First-principles data

Q: What does HSE06+D3 give for Cs$_{2}$BaMg$_{2}$(CO$_{3}$)$_{4}$ (space group P$\bar{3}$m1)?
A: The net magnetization is 0.00 μB/atom.

Q: What does r2SCAN give for cubic BaFeO3 (space group Pm-3m)?
A: The calculated E$_{gap}$ is 0.00 eV.

Task: estimate the r2SCAN result for ScNiSn (space group F$\bar{4}$3m).
Answer: calculated density 6.40 g/cm3, atomisation energy per atom 4.63 eV per atom and electronic density of states at the Fermi level N(E$_{F}$) 1.049 per eV per atom

Q: What does VASP (PBEsol with hybrid band edges) give for BAs grown at 900 °C (anion share 0.5) with Be at a doping level of 10^19 cm⁻³ (remark: in holes, at the solubility limit)?
A: The log₁₀(doping limit/cm⁻³) is 19.22.

Q: What does our DFT code (PBEsol) give for SiC: 4H-SiC with 2 C and 1 O added, and 1 Si removed, in charge state −1, structure 275f29?
A: The total energy change from the initial state is -13.81 eV.

Q: What does HSE06 give for InAlS$_{3}$ (space group P6$_{3}$mc)?
A: The ΔH$_{f}$ is -0.91 eV per atom.

Task: estimate the r2SCAN result for BN: monolayer hexagonal BN with 3 C added and 1 N removed, structure c4e534.
Answer: total energy change from the initial state -0.24 eV

Task: estimate the HSE06 result for Ta$_{3}$O$_{4}$F$_{7}$ (space group C2/m).
Answer: calculated E$_{gap}$ 5.88 eV